Calculated properties

Y2ScIn3N6 (space group Pm)
functional: DFT (PBEsol)
remark: doubtful: it includes the strain energy of another functional's geometry
ΔE_mix vs. Cmcm YSc2N3 and Cmcm YIn2N3: 14.17 meV/atom

ScInN2 (space group R-3m), Fe-for-In substitution, 1 in 8
functional: DFT (PBE)
computed max. energy gap near E_F: 0.239 eV
computed E_gap (HOMO-LUMO): 0.095 eV